DFT results

| Compound | Space group | Method | Remark | Energy of mixing from VB and NbB in the I41/amd structure [meV/atom] |
|---|---|---|---|---|
| Nb3VB4 | Pc | r²SCAN+D3(BJ) | doubtful: it includes the strain energy of another functional's geometry | 48.84 |